First-principles data

- unsupported (111) nanosheet comprising 5 cationic layers of orthorhombic Pca21-HfO<sub>2</sub>, polarization along c, HF adsorbed on both sides, 1 per side per 45 Å² surface cell: one-shot HSE06 on r2SCAN+rVV10 orbitals and geometries (remark: this method missed its lab check; sensitive to the arrangement of H; the k-mesh can miss a band edge) IE from the bulk valence band edge (P⁺ face) 7.40 eV, ionisation potential from the bulk valence band maximum at the negatively polarised face 9.59 eV
- argutite (germanium dioxide), hafnium on the germanium site, charge state 0, 1×10²⁰ defects per cm³: HSE06 (partly with r2SCAN force constants) + T-matrix and Boltzmann transport (remark: the same calculation in r2SCAN missed its lab check) average phonon-defect scattering rate at 1.5 THz due to the mass difference only 0.41 ns⁻¹, average phonon-defect scattering rate at 2 THz due to the mass difference only 1.6 ns⁻¹, average phonon-defect scattering rate at 3 THz due to the mass difference only 20 ns⁻¹, average phonon-defect scattering rate at 4 THz due to the mass difference only 130 ns⁻¹, average phonon-defect scattering rate at 6 THz due to the mass difference only 45 ns⁻¹, average phonon-defect scattering rate at 8 THz due to the mass difference only 30 ns⁻¹
- the gas-phase dissociation PEt2⁺ → PEt⁺ + C2H5: ωB97M-V//ωB97X-D3(BJ) (remark: not checked against measurements) energy change on dissociation at 0 K 3.53 eV
- adlayer of MoCp on Si-terminated hexagonal MoSi2(10-11), simulation cell of 1.78 nm² in the surface plane: optB88-vdW//rev-vdW-DF2 (remark: not checked against measurements; at best metastable in rev-vdW-DF2; lies above a mixture of thinner and denser layers in rev-vdW-DF2) E<sub>f</sub> per adsorbate at 2.2 nm⁻² (average, referenced to Mo(s), CH<sub>4</sub>(g) and H<sub>2</sub>(g)) 4.41 eV
- θ-Al2O3 in C2/m, interstitial H next to interstitial H, in its lowest form at each charge: r²SCAN (remark: the pair may not be bound; not checked against measurements) (0/-2) charge transition level above the VBM 4.21 eV, ∂(ε(0/-2) − E<sub>VBM</sub>)/∂P 15 meV/GPa, pressure coefficient of the (0/-2) transition level relative to the conduction band, as depth below the CBM 30 meV/GPa
- HF + Si(OH)(GeH<sub>3</sub>)<sub>2</sub>(SiH<sub>3</sub>) reaction yielding SiF(OH)(GeH<sub>3</sub>)<sub>2</sub> + SiH<sub>4</sub> in water, 1 molar in pure water, molecules treated as undissociated, explicit solvent omitted: r2SCAN-D4/SMD//B3LYP-D4 (remark: checked against only a few measurements; the continuum hydrates HF too weakly) Gibbs free energy of reaction at 25 °C -128.9 kJ mol⁻¹
- pristine mixed-dimer-terminated InP(001)-2×4, reaction H2O(g) → OH* + H* (dissociative adsorption; OH goes to the In atom and H to the P atom) at the two atoms of one dimer (bare In and bare P), 2.77 nm² slab cell: r2SCAN+rVV10 R(O-In) in the transition-state geometry, new bond 2.14 Å, R(H-P) in the transition-state geometry, new bond 1.57 Å, R(O-H) in the transition-state geometry, bond broken 1.49 Å, minimum possible magnitude of the imaginary frequency at the saddle point 841 1/cm
- Hacac (enol) on bare MgO(100), undissociated, 0.71 molecules/nm²: rev-vdW-DF2//r2SCAN+rVV10 (remark: at best metastable, as a reacted form is lower in r2SCAN+rVV10) adsorption energy, negative when adsorption is favourable -0.75 eV
- a-InGaZnO<sub>4</sub> at a low density of 4.75 g/cm³, O atom (bonded to 3 In and 1 Ga at 1.88 to 2.64 Å), quenched, defect-free, sample ID 6: r2SCAN with semicore states (remark: such values missed their lab check; a learned potential made the glass) NQCC C_Q for ¹⁷O 1.33 MHz
- carbon in No. 227, carbon-silicon pair (C<sub>i</sub>–Si<sub>C</sub>), charge -2, Cs symmetry, local vibrational mode: the 2nd highest of 2: r²SCAN change in harmonic wavenumber when the defect's carbon-12 atom is replaced by carbon-13 -38.0 1/cm
- H-passivated Si(001)-(2×1) with +1.5% biaxial in-plane strain, reaction H* + H* → H2(g) (recombinative desorption) at neighbouring atoms of two dimers in one row (Si-H and Si-H), 2.44 nm² slab cell: transition-state theory on r2SCAN+rVV10 (remark: this method missed its lab check on barriers) log10 k (k in s⁻¹) at 400 °C -3.2, log10 k (k in s⁻¹) at 600 °C 0.8, log10 k (k in s⁻¹) at 800 °C 3.2, log10 k (k in s⁻¹) at 1000 °C 5.0
- Si_Ta in a-Ta<sub>75</sub>Si<sub>25</sub>, mean across local environments, one per site: RPBE on r2SCAN geometries (remark: not checked against measurements; a learned potential made the glass; sites were chosen for an easy hop of the host's atom) E<sub>b</sub>(solute–V_Ta), neighbouring pair, positive for attraction 0.08 eV, barrier to jump into a neighbouring Ta vacancy 0.35 eV, excess activation energy of vacancy-mediated hopping over Ta's own (hop barrier difference less vacancy binding) -0.09 eV